First-principles data

Compound	Space group	Case	lab value	Functional	Remark	Result
ZnLiKS2	I-4m2	-	-	HSE06 hybrid DFT	-	theoretical smallest direct gap 3.689 eV
rock-salt ZnO	-	uniaxially strained by -1.5% along [111], zero transverse strain	unstrained ZnO (wurtzite, P63mc): band gap = 3.35 eV (300 K, direct)	HSE06 hybrid DFT	-	theoretical smallest direct gap 3.979 eV; energy relative to the unstrained cell 2.251 meV/atom; uniaxial stress, positive in tension -4.912 GPa
Rb2Cs4SbP	P-6m2	-	-	r²SCAN0	doubtful	theoretical smallest direct gap 1.515 eV
MgZn5Se2Te4	P3m1	-	-	HSE06 hybrid DFT	-	theoretical smallest direct gap 1.664 eV